SOGGA run on CdInAsS (space group R3m) finished: elastic constant C44 = 18.66 GPa, Poisson's ratio (Hill average) = 0.335, longitudinal speed of sound in a polycrystal = 4.093 km/s, transverse speed of sound in a polycrystal = 2.040 km/s, elastic Debye temperature = 229.1 K
PET-MAD-S 1.6 (machine-learned potential) run on LiZnIn2 (space group R-3m) finished: elastic constant C44 = 15.38 GPa, Poisson's ratio (Hill average) = 0.384, longitudinal speed of sound in a polycrystal = 2.994 km/s, transverse speed of sound in a polycrystal = 1.300 km/s, elastic Debye temperature = 159.8 K
HSE06 run on Ca2VO4 (space group I4/mmm) finished: elastic constant C44 = 79.02 GPa, largest spin moment on one atom = 0.831 μB, Poisson's ratio (Hill average) = 0.260, longitudinal speed of sound in a polycrystal = 8.329 km/s, transverse speed of sound in a polycrystal = 4.746 km/s, elastic Debye temperature = 685.1 K
SevenNet-l3i5 (machine-learned potential) run on Mn₃S₂Te (space group No. 186) finished: elastic constant C44 = 12.60 GPa, Poisson's ratio (Hill average) = 0.370, longitudinal speed of sound in a polycrystal = 3.909 km/s, transverse speed of sound in a polycrystal = 1.775 km/s, elastic Debye temperature = 204.3 K
PET-MAD-S 1.6+D3(BJ) (machine-learned potential) run on SiSe₂ (space group No. 122) finished: elastic constant C44 = 34.76 GPa, Poisson's ratio (Hill average) = 0.228, longitudinal speed of sound in a polycrystal = 3.663 km/s, transverse speed of sound in a polycrystal = 2.175 km/s, elastic Debye temperature = 244.4 K
PBEsol run on In₇As₄Sb₃ (space group No. 146) finished: elastic constant C44 = 20.49 GPa, Poisson's ratio (Hill average) = 0.297, Vickers hardness (empirical estimate) = 3.510 GPa, longitudinal speed of sound in a polycrystal = 3.772 km/s, transverse speed of sound in a polycrystal = 2.028 km/s, elastic Debye temperature = 215.0 K
PET-OMat-S (machine-learned potential) run on TaNbPd₃ (space group No. 99) finished: elastic constant C44 = 85.82 GPa, Poisson's ratio (Hill average) = 0.403
PBEsol run on CdY (space group Pm-3m), on the lattice of ZnY finished: elastic constant C44 = 65.14 GPa, Poisson's ratio (Hill average) = 0.364
MACE-MPA-0 (machine-learned potential) run on SrVNiAs₂ (space group No. 119) finished: elastic constant C44 = 23.63 GPa, Poisson's ratio (Hill average) = 0.300, longitudinal speed of sound in a polycrystal = 4.091 km/s, transverse speed of sound in a polycrystal = 2.188 km/s, elastic Debye temperature = 268.2 K
PET-OMat-S (machine-learned potential) run on LaPtGa₅ (space group No. 123) finished: elastic constant C44 = 47.26 GPa, Poisson's ratio (Hill average) = 0.245, longitudinal speed of sound in a polycrystal = 4.082 km/s, transverse speed of sound in a polycrystal = 2.373 km/s, elastic Debye temperature = 287.3 K
SevenNet-0+D3(BJ) (machine-learned potential) run on KZnCoH6 (space group P312), on the lattice of RbZnCoH6 (remark: doubtful: it relaxed to a cell whose proportions differ from the given one's by over 8%) finished: elastic constant C44 = 11.32 GPa, Poisson's ratio (Hill average) = 0.286, longitudinal speed of sound in a polycrystal = 4.548 km/s, transverse speed of sound in a polycrystal = 2.490 km/s, elastic Debye temperature = 378.9 K
EAM (force field) run on CoCu5 (space group P4/mmm) finished: elastic constant C44 = 78.74 GPa, Poisson's ratio (Hill average) = 0.328, longitudinal speed of sound in a polycrystal = 4.764 km/s, transverse speed of sound in a polycrystal = 2.412 km/s, elastic Debye temperature = 354.4 K
PET-OMAD-S (machine-learned potential) run on Ba₂AgPd₃Al₄ (space group No. 115) finished: elastic constant C44 = 23.02 GPa, Poisson's ratio (Hill average) = 0.390, longitudinal speed of sound in a polycrystal = 3.845 km/s, transverse speed of sound in a polycrystal = 1.633 km/s, elastic Debye temperature = 198.4 K
PET-MAD-S 1.6 (machine-learned potential) run on AlB₂NSb₂ (space group No. 156) finished: elastic constant C44 = 59.48 GPa, Poisson's ratio (Hill average) = 0.223, longitudinal speed of sound in a polycrystal = 6.270 km/s, transverse speed of sound in a polycrystal = 3.745 km/s, elastic Debye temperature = 491.1 K
EAM (force field) run on Ti₅Co₄Ag (space group No. 123) (remark: doubtful: it relaxed to a cell whose proportions differ from the given one's by over 8%) finished: elastic constant C44 = 79.07 GPa, Poisson's ratio (Hill average) = 0.360, longitudinal speed of sound in a polycrystal = 5.291 km/s, transverse speed of sound in a polycrystal = 2.473 km/s, elastic Debye temperature = 336.8 K
MACE-MPA-0 (machine-learned potential) run on Cd₂BiSbO₆ (space group No. 148) finished: elastic constant C44 = 50.05 GPa, Poisson's ratio (Hill average) = 0.305, longitudinal speed of sound in a polycrystal = 4.924 km/s, transverse speed of sound in a polycrystal = 2.609 km/s, elastic Debye temperature = 358.9 K
MACE-MPA-0 (machine-learned potential) run on Ni₅Au₂Sb (space group No. 139), in the Ni₅Mn₂Sb lattice finished: elastic constant C44 = 112.0 GPa, Poisson's ratio (Hill average) = 0.373, longitudinal speed of sound in a polycrystal = 5.313 km/s, transverse speed of sound in a polycrystal = 2.388 km/s, elastic Debye temperature = 345.8 K
SevenNet-l3i5 (machine-learned potential) run on La₂NOCl (space group No. 156) finished: elastic constant C44 = 14.61 GPa, Poisson's ratio (Hill average) = 0.341, longitudinal speed of sound in a polycrystal = 3.909 km/s, transverse speed of sound in a polycrystal = 1.922 km/s, elastic Debye temperature = 230.6 K
PET-OMat-S (machine-learned potential) run on WMn₂Zn (space group No. 123) finished: elastic constant C44 = 92.60 GPa, Poisson's ratio (Hill average) = 0.221, longitudinal speed of sound in a polycrystal = 4.405 km/s, transverse speed of sound in a polycrystal = 2.636 km/s, elastic Debye temperature = 367.3 K
SevenNet-l3i5 (machine-learned potential) run on Be₂HgZn₂Se₅ (space group No. 160) finished: elastic constant C44 = 19.41 GPa, Poisson's ratio (Hill average) = 0.320, longitudinal speed of sound in a polycrystal = 3.910 km/s, transverse speed of sound in a polycrystal = 2.011 km/s, elastic Debye temperature = 237.8 K
MACE-MPA-0 (machine-learned potential) run on Y₄CuZn (space group No. 123) finished: elastic constant C44 = 32.19 GPa, Poisson's ratio (Hill average) = 0.281, longitudinal speed of sound in a polycrystal = 4.083 km/s, transverse speed of sound in a polycrystal = 2.253 km/s, elastic Debye temperature = 252.6 K
MACE-MPA-0 (machine-learned potential) run on Pb₂LaTaO₆ (space group No. 148) finished: elastic constant C44 = 41.29 GPa, Poisson's ratio (Hill average) = 0.345, longitudinal speed of sound in a polycrystal = 4.075 km/s, transverse speed of sound in a polycrystal = 1.982 km/s, elastic Debye temperature = 263.2 K
PBEsol run on AlYCu₂ (space group No. 225) finished: elastic constant C44 = 25.83 GPa, Poisson's ratio (Hill average) = 0.368, longitudinal speed of sound in a polycrystal = 4.785 km/s, transverse speed of sound in a polycrystal = 2.185 km/s, elastic Debye temperature = 289.6 K
PBEsol run on Ti (space group Fm-3m) finished: elastic constant C44 = 57.47 GPa, Poisson's ratio (Hill average) = 0.355, longitudinal speed of sound in a polycrystal = 5.861 km/s, transverse speed of sound in a polycrystal = 2.781 km/s, elastic Debye temperature = 364.5 K; vs measured: Ti (P63/mmc): Poisson's ratio 0.32 (298 K), longitudinal speed of sound 6100 m/s, or 6.1 km/s (typical value), transverse speed of sound 3.11 km/s (polycrystal, 293 K); Ti (hcp, P63/mmc): Debye temperature 425 K (calorimetric, low-temperature limit, critically evaluated)
PET-OMat-S (machine-learned potential) run on Pt₅Ni₄Ag (space group No. 123) finished: elastic constant C44 = 82.53 GPa, Poisson's ratio (Hill average) = 0.341, longitudinal speed of sound in a polycrystal = 4.273 km/s, transverse speed of sound in a polycrystal = 2.099 km/s, elastic Debye temperature = 291.4 K
SevenNet-0 (machine-learned potential) run on CoAgCu₅ (space group No. 160) finished: elastic constant C44 = 32.89 GPa, Poisson's ratio (Hill average) = 0.362, longitudinal speed of sound in a polycrystal = 4.420 km/s, transverse speed of sound in a polycrystal = 2.056 km/s, elastic Debye temperature = 295.4 K
vdW-DF2 run on chalcopyrite ZnGeAs₂, 0.5 GPa finished: elastic constant C44 = 38.79 GPa, Poisson's ratio (Hill average) = 0.238, longitudinal speed of sound in a polycrystal = 4.335 km/s, transverse speed of sound in a polycrystal = 2.543 km/s, elastic Debye temperature = 284.8 K; vs measured: ZnGeAs2 (I-42d) at ambient pressure: transverse speed of sound 2.73 km/s, Debye temperature 263 K (from elastic constants)
MACE-MPA-0 (machine-learned potential) run on Na2LiRhH6 (space group P-3m1) finished: elastic constant C44 = 4.61 GPa, Poisson's ratio (Hill average) = 0.281, longitudinal speed of sound in a polycrystal = 4.387 km/s, transverse speed of sound in a polycrystal = 2.420 km/s, elastic Debye temperature = 350.4 K
HSE06 run on MgPo (space group No. 216) finished: elastic constant C44 = 15.64 GPa, Poisson's ratio (Hill average) = 0.341, longitudinal speed of sound in a polycrystal = 2.989 km/s, transverse speed of sound in a polycrystal = 1.467 km/s, elastic Debye temperature = 147.4 K
PET-MAD-S 1.6 (machine-learned potential) run on ordered TiTa₀.₅Nb₂.₅ (space group No. 131) finished: elastic constant C44 = 17.22 GPa, Poisson's ratio (Hill average) = 0.438, longitudinal speed of sound in a polycrystal = 4.031 km/s, transverse speed of sound in a polycrystal = 1.337 km/s, elastic Debye temperature = 173.2 K
SevenNet-0 (machine-learned potential) run on Cs₂USe₄ (space group No. 139) finished: elastic constant C44 = 0.86 GPa, Poisson's ratio (Hill average) = 0.378
SevenNet-l3i5 (machine-learned potential) run on Cd₂SnGeAs₄ (space group No. 121) finished: elastic constant C44 = 21.98 GPa, Poisson's ratio (Hill average) = 0.342, longitudinal speed of sound in a polycrystal = 3.706 km/s, transverse speed of sound in a polycrystal = 1.814 km/s, elastic Debye temperature = 199.7 K